reorganized form of the bare monoclinic HfO$_{2}$ (001) facet after HCl adsorption to a coverage of 5.7 nm⁻², 1.05 nm² cell by r2SCAN+rVV10 (remark: a rebuilt layer, which a real surface needn't reach) -> mean atoms-in-molecules (AIM) charge by Bader partitioning for added Cl with Hf coordination number 2 -0.69 e, d(Cl-Hf), mean for added Cl bonded to 2 Hf 2.635 angstrom
α-quartz SiO$_{2}$(0001) with 9.7 OH per nm² before adsorption, all in geminal Si(OH)2 pairs, after taking up 5.6 HF per nm², 1.44 nm² cell by r2SCAN+rVV10 -> mean atoms-in-molecules (AIM) charge by Bader partitioning for added F with Si coordination number 1 -0.87 e, d(F-Si), mean for added F bonded to 1 Si 1.620 angstrom
initially bare α-Al2O3(0001), after replacing 2.9 O per nm² by 2 Br each, 1.37 nm² cell by r2SCAN+rVV10 (remark: a rebuilt layer, which a real surface needn't reach) -> mean atoms-in-molecules (AIM) charge by Bader partitioning for added Br with Al coordination number 1 -0.79 e, d(Br-Al), mean for added Br bonded to 1 Al 2.238 angstrom
H-adsorbed W(110) (θ = 4.7 H/nm², initially adsorbate-free surface), 0.85 nm² cell by r2SCAN+rVV10 -> mean atoms-in-molecules (AIM) charge by Bader partitioning for added H with W coordination number 3 -0.50 e, d(H-W), mean for added H bonded to 3 W 1.992 angstrom